Calculated properties

With HSE06 hybrid DFT, we obtain for Cr3Si-type Ta3Si a formation energy per atom of -0.3 eV per atom. Measurements on Ta3Si (P42/n) find a formation enthalpy of -37 kcal/mol (298 K).

Calculations on PbSiO4 (P2221, No. 17) with MACE-MPA-0 (machine-learned potential) yield a cell volume per atom of 19 Å³ per atom.